First-principles data

At the DFT (r2SCAN) level, O8 Rb1 Ru1 S2 (C2/m, #12) shows an a-axis hole mass mh,a of 4.8 m_e and a mh* along b of 6.7 m_e.

At the r²SCAN+U+rVV10 level, F4 V1 (I4/mmm, #139) shows a m* of holes parallel to the (001) plane of 3.6 m_e.

According to r²SCAN+rVV10, Cl6 Na1 Pb1 Tl1 (P-31c, #163) has a m* of holes parallel to the (001) plane of 5.4 m_e and a hole effective mass along [001] of 9.6 m_e.

At the r²SCAN+rVV10 level, C23H14O3 (P-1, #2) shows a valence-band hole effective mass at an angle of 5° to c of 5.1 m_e and a mh* (5° from b*) of 27 m_e.

According to r²SCAN+rVV10, Ca1 I6 Pb2 (R-3m, #166) has a m* of holes parallel to the (001) plane of 2.7 m_e and a hole effective mass along [001] of 1.6 m_e.

According to r²SCAN+rVV10, Cu2 I6 Tc1 (R-3, #148) has a m* of holes parallel to the (001) plane of 0.60 m_e and a hole effective mass along [001] of 12 m_e.

At the DFT (r2SCAN) level, PbAlO(BO3) (Pnma) shows a hole effective mass along [001] of 0.77 m_e, a mh* along b of 1.6 m_e and an a-axis hole mass mh,a of 2.3 m_e.

At the r²SCAN+rVV10 level, C10H13N3O (P-1, #2) shows a hole mass mh along the reciprocal axis b* of 6.3 m_e and an effective hole mass along a direction 2° from the a axis of 18 m_e.

At the DFT (r2SCAN) level, Be1 Ge1 Mg1 O4 (I-4, #82) shows a m* of holes parallel to the (001) plane of 3.5 m_e and a hole effective mass along [001] of 16 m_e.

According to r²SCAN+rVV10, C12H13CuN3O8 (P-1) has a mh* (7° from b) of 34 m_e.

According to r²SCAN+rVV10, LaAg5Te4 (Immm) has an a-axis hole mass mh,a of 0.078 m_e, a mh* along b of 0.76 m_e and a hole effective mass along [001] of 2.5 m_e.

According to r²SCAN+rVV10, Ba1 Sc2 Se4 (Pnma, #62) has an a-axis hole mass mh,a of 0.30 m_e, a hole effective mass along [001] of 1.2 m_e and a mh* along b of 1.7 m_e.

At the r²SCAN+U level, NiCrO4·H2O (C2/c, #15) shows a mh* along b of 1.8 m_e, an effective hole mass along a direction 5° from the a axis of 2.9 m_e and a hole effective mass at 5° from the c* axis of 11 m_e.

At the DFT (r2SCAN) level, Ag1 B2 O6 Zr1 (C2/c, #15) shows a valence-band hole effective mass at an angle of 2° to c of 1.9 m_e, a hole effective mass at 2 degrees from the direction perpendicular to the bc plane of 6.2 m_e and a mh* along b of 38 m_e.

At the DFT (r2SCAN) level, BaZnTeO5 (C2/c) shows a hole effective mass at 11° from the c* axis of 2.5 m_e, a mh* along b of 3.3 m_e and an effective hole mass along a direction 11° from the a axis of 4.9 m_e.

At the DFT (r2SCAN) level, Li2 Np1 S6 Sc2 (C2/m, #12) shows an a-axis hole mass mh,a of 5.3 m_e, a mh* along b of 12 m_e and an effective hole mass along the ab-plane normal of 40 m_e.

According to DFT (r2SCAN), Cs1 H6 K2 Mn1 (I4/mmm, #139) has a m* of holes parallel to the (001) plane of 29 m_e and a hole effective mass along [001] of 14 m_e.

At the r²SCAN+U level, NaMg2TiF8 (Cmmm) shows a mh* along b of 14 m_e and an a-axis hole mass mh,a of 22 m_e.

According to r²SCAN+rVV10, Rb1 Se2 Tl1 (I4/mcm, #140) has a m* of holes parallel to the (001) plane of 1.2 m_e and a hole effective mass along [001] of 1.4 m_e.

According to r²SCAN+rVV10, Br1 K1 N1 (C2/m, #12) has an effective hole mass along the ab-plane normal of 1.3 m_e, a mh* along b of 4.7 m_e and an a-axis hole mass mh,a of 5.7 m_e.

According to r²SCAN+rVV10, Ga2 Po4 Zn1 (P-42m, #111) has a m* of holes parallel to the (001) plane of 0.48 m_e and a hole effective mass along [001] of 0.59 m_e.

At the DFT (r2SCAN) level, CdZnO2 (P3m1) shows a m* of holes parallel to the (001) plane of 2.0 m_e and a hole effective mass along [001] of 2.6 m_e.

At the r²SCAN+rVV10 level, C7H4EuO5P (Pna2_1, #33) shows a hole effective mass along [001] of 1.1 m_e and a mh* along b of 3.7 m_e.

According to r²SCAN+rVV10, C2H6Se2 (Fdd2, #43) has a mh* along b of 1.2 m_e, a hole effective mass along [001] of 1.3 m_e and an a-axis hole mass mh,a of 40 m_e.